First-principles data

Crystal	Case	Method	Remark	Reactive adsorption energy from the gas (negative if exothermic) [eV]
NF3/GaN(10-10) adsorption system with a bare substrate	coverage 1.01 per nm², reacted: split into N2 (with N from the surface, on Ga) and 3 × F (on Ga), 3 F-N bonds opened	rev-vdW-DF2//r2SCAN+rVV10	not checked against measurements; other products may be lower	-9.17